Relaxed structures from a DFT study of these cases:
- a layer of atomic N on the Al/Rh-terminated RhAl(110) surface; 5.3 N atoms/nm²
- subsurface interstitial N under the Al/Rh-terminated RhAl(110) surface
- inward diffusion of N at the Al/Rh-terminated RhAl(110) surface
- outward diffusion of N at the Al/Rh-terminated RhAl(110) surface
- the transition state for diffusion of N into the Al/Rh-terminated RhAl(110) surface

They can include metastable forms, forms that only their symmetry keeps from distorting, and reference structures, such as a clean host or a free molecule. Many lattices were held, and may come from another functional. Learned potentials proposed many of the starting structures, and made any amorphous part.

A slab (36 Al, 4 N and 36 Rh atoms), relaxed in rev-vdW-DF2 with the first 24 atoms held:
76
Lattice="8.9631 0 0 -2.9877 8.4505 0 0 0 24.1" pbc="T T F"
Rh 4.482 0 5.5
Al 1.992 0.704 5.5
Rh -0.498 1.408 5.5
Al 5.975 2.113 5.5
Rh 3.486 2.817 5.5
Al 0.996 3.521 5.5
Rh -1.494 4.225 5.5
Al 4.979 4.929 5.5
Rh 2.49 5.634 5.5
Al 0 6.338 5.5
Rh -2.49 7.042 5.5
Al 3.984 7.746 5.5
Al 0 0 7.613
Rh 6.473 0.704 7.613
Al 3.984 1.408 7.613
Rh 1.494 2.113 7.613
Al -0.996 2.817 7.613
Rh 5.477 3.521 7.613
Al 2.988 4.225 7.613
Rh 0.498 4.929 7.613
Al -1.992 5.634 7.613
Rh 4.482 6.338 7.613
Al 1.992 7.042 7.613
Rh -0.498 7.746 7.613
Rh 4.483 0 9.729
Al 1.998 0.706 9.704
Rh -0.496 1.408 9.715
Al 5.974 2.112 9.712
Rh 3.493 2.818 9.728
Al 0.999 3.521 9.703
Rh 7.464 4.225 9.721
Al 4.978 4.93 9.714
Rh 2.491 5.633 9.725
Al 0.004 6.342 9.705
Rh -2.487 7.043 9.726
Al 3.983 7.744 9.71
Al 0 0.003 11.833
Rh 6.468 0.7 11.814
Rh 1.508 2.118 11.808
Al 7.961 2.809 11.823
Rh 5.476 3.52 11.838
Rh 0.499 4.93 11.806
Al -1.991 5.637 11.838
Rh 4.483 6.337 11.818
Rh -0.484 7.755 11.824
Al 3.991 1.41 11.866
Al 2.995 4.225 11.852
Al 2.002 7.042 11.863
Al 1.995 0.685 13.948
Rh -0.495 1.411 13.858
Al 0.942 3.511 13.867
Rh -1.477 4.226 13.906
Rh 2.533 5.637 13.93
Al 0.005 6.361 13.917
Rh -2.492 7.05 13.902
Rh 4.509 0.011 13.963
Al 5.989 2.119 13.959
Rh 3.501 2.806 13.978
Al 5.028 4.944 13.992
Al 3.994 7.747 13.959
N 2.178 3.897 15.342
Rh 6.544 0.734 15.921
Rh 1.34 2.072 15.92
Rh 0.474 4.995 15.924
Rh -0.485 7.726 15.943
Rh 5.545 3.502 15.982
Rh 4.491 6.373 15.973
Al 6.952 5.623 16.132
Al -1.063 3.033 16.276
Al 6.058 8.211 16.281
Al 3.96 1.296 16.353
Al 1.952 7.221 16.361
N 8.459 1.383 16.886
Al 3.173 4.256 16.908
N 4.183 2.816 17.346
N 2.909 5.998 17.307

A slab (36 Al, 4 N and 36 Rh atoms), relaxed in rev-vdW-DF2 with the first 24 atoms held:
76
Lattice="8.9631 0 0 -2.9877 8.4505 0 0 0 24.1" pbc="T T F"
Rh 4.482 0 5.5
Al 1.992 0.704 5.5
Rh -0.498 1.408 5.5
Al 5.975 2.113 5.5
Rh 3.486 2.817 5.5
Al 0.996 3.521 5.5
Rh -1.494 4.225 5.5
Al 4.979 4.929 5.5
Rh 2.49 5.634 5.5
Al 0 6.338 5.5
Rh -2.49 7.042 5.5
Al 3.984 7.746 5.5
Al 0 0 7.613
Rh 6.473 0.704 7.613
Al 3.984 1.408 7.613
Rh 1.494 2.113 7.613
Al -0.996 2.817 7.613
Rh 5.477 3.521 7.613
Al 2.988 4.225 7.613
Rh 0.498 4.929 7.613
Al -1.992 5.634 7.613
Rh 4.482 6.338 7.613
Al 1.992 7.042 7.613
Rh -0.498 7.746 7.613
Rh 4.478 0.002 9.723
Al 1.992 0.709 9.703
Rh 8.463 1.408 9.716
Al 5.973 2.111 9.715
Rh 3.491 2.821 9.732
Al 0.998 3.52 9.702
Rh 7.465 4.221 9.724
Al 4.98 4.93 9.715
Rh 2.492 5.633 9.72
Al 0.003 6.336 9.705
Rh -2.487 7.041 9.72
Al 3.982 7.746 9.714
Al 8.948 0.002 11.833
Rh 6.454 0.704 11.814
Rh 1.497 2.118 11.807
Al 7.969 2.809 11.848
Rh 5.487 3.524 11.841
Rh 0.5 4.92 11.797
Rh 4.492 6.334 11.811
Al 1.999 7.045 11.846
Rh -0.502 7.754 11.806
Al 3.983 1.429 11.869
Al 2.997 4.227 11.863
Al -1.985 5.616 11.852
Rh 4.482 0.029 13.931
Al 1.988 0.698 13.909
Rh 8.46 1.384 13.853
Rh -1.446 4.217 13.943
Rh 2.472 5.652 13.866
Al -0.003 6.364 13.87
Rh 6.445 7.02 13.9
Al 5.986 2.149 13.984
Rh 3.482 2.811 13.967
Al 1.015 3.513 13.961
Al 4.989 4.89 13.984
Al 3.972 7.735 13.957
Rh 6.481 0.734 15.917
Rh 0.595 5.02 15.93
Rh 4.408 6.254 15.927
Rh -0.523 7.729 15.887
Rh 1.262 2.008 15.961
Rh 5.604 3.523 16.082
Al -1.98 5.605 16.059
Al 3.854 1.383 16.216
Al 1.934 7.265 16.218
Al 5.983 8.152 16.211
N 8.269 1.27 16.835
Al -0.975 3.092 16.799
N 2.617 5.714 16.897
N 4.123 2.901 17.248
Al 2.623 3.937 17.277
N 0.792 3.527 17.377

A slab (36 Al, 4 N and 36 Rh atoms), relaxed in rev-vdW-DF2 with the first 24 atoms held:
76
Lattice="8.9631 0 0 -2.9877 8.4505 0 0 0 24.1" pbc="T T F"
Rh 4.482 0 5.5
Al 1.992 0.704 5.5
Rh -0.498 1.408 5.5
Al 5.975 2.113 5.5
Rh 3.486 2.817 5.5
Al 0.996 3.521 5.5
Rh -1.494 4.225 5.5
Al 4.979 4.929 5.5
Rh 2.49 5.634 5.5
Al 0 6.338 5.5
Rh -2.49 7.042 5.5
Al 3.984 7.746 5.5
Al 0 0 7.613
Rh 6.473 0.704 7.613
Al 3.984 1.408 7.613
Rh 1.494 2.113 7.613
Al -0.996 2.817 7.613
Rh 5.477 3.521 7.613
Al 2.988 4.225 7.613
Rh 0.498 4.929 7.613
Al -1.992 5.634 7.613
Rh 4.482 6.338 7.613
Al 1.992 7.042 7.613
Rh -0.498 7.746 7.613
Al 1.992 0.706 9.712
Rh -0.495 1.409 9.721
Al 5.975 2.111 9.705
Rh 3.489 2.82 9.724
Al 0.997 3.521 9.708
Rh 7.465 4.222 9.724
Al 4.98 4.932 9.707
Rh 2.489 5.632 9.72
Al 0 6.337 9.712
Rh -2.484 7.043 9.724
Al 3.983 7.745 9.705
Rh 1.489 8.45 9.725
Al 8.958 0.001 11.845
Rh 6.459 0.701 11.797
Rh 1.504 2.118 11.814
Al -0.989 2.821 11.848
Rh 5.478 3.52 11.82
Rh 0.495 4.924 11.808
Rh 4.49 6.339 11.804
Rh -0.499 7.749 11.827
Al 3.979 1.416 11.852
Al 2.985 4.23 11.859
Al -1.984 5.628 11.854
Al 1.995 7.034 11.85
Rh 4.488 0.014 13.925
Al 1.99 0.697 13.938
Rh 8.45 1.406 13.853
Al 5.992 2.113 13.921
Rh 3.467 2.809 13.946
Rh -1.46 4.227 13.943
Al 4.984 4.923 13.923
Rh 2.481 5.634 13.885
Al 0.007 6.337 13.931
Rh 6.454 7.026 13.928
Al 3.984 7.751 13.937
Al 1.007 3.533 13.99
Rh 6.508 0.741 15.905
Rh 1.299 2 15.895
Rh 5.427 3.465 15.882
Rh 4.406 6.291 15.897
Rh -0.527 7.722 15.914
Rh 0.579 5.04 15.991
Al 6.809 5.625 16.185
Al 1.943 7.317 16.198
Al 3.859 1.312 16.273
Al 5.962 8.185 16.259
Al 7.839 3.028 16.456
Al 2.851 3.866 16.508
N 2.516 5.652 16.672
N 8.408 1.353 16.886
N -0.958 4.694 17.234
N 4.159 2.835 17.288

A slab (36 Al, 4 N and 36 Rh atoms), relaxed in rev-vdW-DF2 with the first 24 atoms held:
76
Lattice="8.9631 0 0 -2.9877 8.4505 0 0 0 24.1" pbc="T T F"
Rh 4.482 0 5.5
Al 1.992 0.704 5.5
Rh -0.498 1.408 5.5
Al 5.975 2.113 5.5
Rh 3.486 2.817 5.5
Al 0.996 3.521 5.5
Rh -1.494 4.225 5.5
Al 4.979 4.929 5.5
Rh 2.49 5.634 5.5
Al 0 6.338 5.5
Rh -2.49 7.042 5.5
Al 3.984 7.746 5.5
Al 0 0 7.613
Rh 6.473 0.704 7.613
Al 3.984 1.408 7.613
Rh 1.494 2.113 7.613
Al -0.996 2.817 7.613
Rh 5.477 3.521 7.613
Al 2.988 4.225 7.613
Rh 0.498 4.929 7.613
Al -1.992 5.634 7.613
Rh 4.482 6.338 7.613
Al 1.992 7.042 7.613
Rh -0.498 7.746 7.613
Al 1.979 0.726 9.737
Rh 8.464 1.408 9.732
Al 5.962 2.138 9.664
Rh 3.494 2.836 9.725
Al 1.003 3.503 9.741
Rh -1.475 4.228 9.742
Al 5.001 4.939 9.728
Rh 2.497 5.615 9.736
Al 0 6.331 9.728
Rh -2.479 7.053 9.748
Al 3.984 7.714 9.661
Rh 1.422 8.429 9.661
Rh 6.257 0.615 11.57
Rh 5.537 3.519 11.822
Rh 4.507 6.383 11.833
Rh -0.477 7.767 11.85
Al 0.008 0.075 11.912
Al 3.964 1.436 11.854
Rh 1.542 2.14 11.914
Al -0.959 2.771 11.91
Al 3.038 4.25 11.889
Rh 0.522 4.913 11.858
Al -1.965 5.644 11.889
Al 1.972 6.993 11.852
N 7.647 1.138 12.953
Rh 4.613 0.02 13.932
Al 6.144 2.106 13.942
Rh 3.631 2.861 13.926
Al 5.09 4.979 13.946
Rh -2.366 7.116 13.942
Al 4.119 7.871 13.927
Rh -1.377 4.238 13.983
Rh 2.593 5.689 13.984
Al 0.095 6.366 13.963
Al 2.195 0.743 14.052
Al 1.178 3.617 14.069
Rh -0.09 1.54 14.488
Rh 5.57 3.552 15.945
Rh 4.698 6.471 15.926
Rh 6.643 0.756 15.997
Rh 0.577 5.039 16.04
Rh -0.33 7.75 15.991
Rh 1.902 2.246 16.145
Al -1.902 5.661 16.122
Al 4.263 1.243 16.295
Al 2.221 7.237 16.315
Al -1 3.138 16.362
Al -2.694 8.273 16.47
Al 3.216 4.552 16.561
N 0.001 1.623 16.683
N 3.734 2.856 16.981
N 1.966 5.696 17.302

A slab (36 Al, 4 N and 36 Rh atoms), relaxed in rev-vdW-DF2 with the first 24 atoms held:
76
Lattice="8.9631 0 0 -2.9877 8.4505 0 0 0 24.1" pbc="T T F"
Rh 4.482 0 5.5
Al 1.992 0.704 5.5
Rh -0.498 1.408 5.5
Al 5.975 2.113 5.5
Rh 3.486 2.817 5.5
Al 0.996 3.521 5.5
Rh -1.494 4.225 5.5
Al 4.979 4.929 5.5
Rh 2.49 5.634 5.5
Al 0 6.338 5.5
Rh -2.49 7.042 5.5
Al 3.984 7.746 5.5
Al 0 0 7.613
Rh 6.473 0.704 7.613
Al 3.984 1.408 7.613
Rh 1.494 2.113 7.613
Al -0.996 2.817 7.613
Rh 5.477 3.521 7.613
Al 2.988 4.225 7.613
Rh 0.498 4.929 7.613
Al -1.992 5.634 7.613
Rh 4.482 6.338 7.613
Al 1.992 7.042 7.613
Rh -0.498 7.746 7.613
Al 1.989 0.713 9.721
Rh -0.486 1.412 9.736
Al 5.975 2.115 9.695
Rh 3.485 2.825 9.73
Al 0.997 3.514 9.723
Rh -1.482 4.226 9.728
Al 4.992 4.934 9.702
Rh 2.495 5.624 9.728
Al 0.004 6.336 9.718
Rh -2.478 7.05 9.732
Al 3.985 7.744 9.692
Rh 1.465 8.442 9.681
Rh 6.372 0.661 11.689
Al 3.968 1.438 11.844
Rh 5.511 3.542 11.807
Rh 0.508 4.919 11.838
Rh 4.507 6.345 11.811
Al 1.994 6.999 11.843
Rh -0.469 7.761 11.826
Al 0.01 0.035 11.89
Rh 1.503 2.122 11.854
Al -0.979 2.79 11.892
Al 3.002 4.237 11.867
Al -1.966 5.645 11.855
N 6.868 0.839 13.746
Rh 3.511 2.855 13.906
Rh -2.395 7.075 13.921
Rh 1.548 8.45 13.897
Al 2.127 0.718 14.024
Al 5.907 2.358 13.98
Al 1.063 3.57 14.039
Rh -1.436 4.251 13.951
Al 5.025 4.955 13.978
Rh 2.511 5.622 13.98
Al 0.063 6.366 13.953
Al 4.099 7.504 13.99
Rh -0.212 1.49 14.153
Rh 6.597 0.732 15.935
Rh 5.484 3.566 16.004
Rh 0.496 5.009 16.016
Rh 4.676 6.38 16.017
Rh -0.384 7.737 15.972
Rh 1.73 2.19 16.081
Al -1.929 5.64 16.143
Al 4.199 1.23 16.272
Al -1.044 3.051 16.281
Al 2.19 7.21 16.361
Al -2.784 8.309 16.363
Al 3.103 4.536 16.633
N -0.076 1.599 16.864
N 3.571 2.808 16.935
N 1.828 5.677 17.327

A slab (36 Al, 4 N and 36 Rh atoms), relaxed in rev-vdW-DF2 with the first 24 atoms held:
76
Lattice="8.9631 0 0 -2.9877 8.4505 0 0 0 24.1" pbc="T T F"
Rh 4.482 0 5.5
Al 1.992 0.704 5.5
Rh -0.498 1.408 5.5
Al 5.975 2.113 5.5
Rh 3.486 2.817 5.5
Al 0.996 3.521 5.5
Rh -1.494 4.225 5.5
Al 4.979 4.929 5.5
Rh 2.49 5.634 5.5
Al 0 6.338 5.5
Rh -2.49 7.042 5.5
Al 3.984 7.746 5.5
Al 0 0 7.613
Rh 6.473 0.704 7.613
Al 3.984 1.408 7.613
Rh 1.494 2.113 7.613
Al -0.996 2.817 7.613
Rh 5.477 3.521 7.613
Al 2.988 4.225 7.613
Rh 0.498 4.929 7.613
Al -1.992 5.634 7.613
Rh 4.482 6.338 7.613
Al 1.992 7.042 7.613
Rh -0.498 7.746 7.613
Al 1.998 0.708 9.713
Rh -0.486 1.412 9.701
Al 5.971 2.104 9.71
Rh 3.493 2.819 9.726
Al 1.002 3.521 9.711
Rh 7.461 4.227 9.719
Al 4.971 4.927 9.7
Rh 2.482 5.632 9.729
Al 0.001 6.337 9.717
Rh -2.483 7.039 9.719
Al 3.974 7.75 9.708
Rh 1.476 8.443 9.735
Rh 6.46 0.702 11.758
Rh 1.527 2.119 11.804
Al -1.002 2.837 11.805
Rh 5.459 3.53 11.827
Rh 0.479 4.926 11.825
Rh 4.474 6.321 11.8
Al 5.977 8.427 11.804
Al 3.984 1.414 11.895
Al 2.973 4.217 11.875
Al 6.961 5.631 11.852
Al 1.992 7.037 11.883
Rh -0.5 7.743 11.851
Rh -0.482 1.408 13.725
Rh -1.498 4.236 13.938
Rh 2.44 5.592 13.919
Rh 6.43 7.021 13.927
Rh 4.461 0.004 14.023
Al 1.97 0.692 13.955
Al 5.869 2.345 13.969
Rh 3.431 2.813 14.027
Al 0.961 3.487 13.979
Al 4.955 4.911 14.004
Al -0.003 6.35 13.958
Al 4.018 7.481 13.974
N 6.587 0.738 14.395
Rh 1.205 1.956 15.934
Rh 0.448 4.937 15.954
Rh 4.339 6.241 16.025
Rh -0.639 7.69 15.956
Rh 5.49 3.506 16.076
Al 6.906 5.603 16.136
Rh 6.294 0.683 16.346
Al 7.886 3.027 16.309
Al 3.696 1.286 16.399
Al 1.744 7.201 16.408
Al 5.898 8.148 16.384
Al 2.734 3.825 16.583
N 2.463 5.598 16.853
N 8.253 1.335 16.951
N 4.126 2.853 17.314
